Simulation summary

## INT2 on the aqueous-phase pathway for Si–N bond breaking by HCl in the Si(NH₂)₂F-NHSiH₃ cluster model of silicon nitride, 3 further explicit waters, etchant at 1 mol/L, its parts already together, associative path; at this point: adduct
B3LYP-D4/C-PCM results
silicon–nitrogen separation along the bond to the leaving group: 1.729 Å
internuclear separation R(Si–O) of the new bond: 1.707 Å
∠(new bond, bond to LG): 119 degrees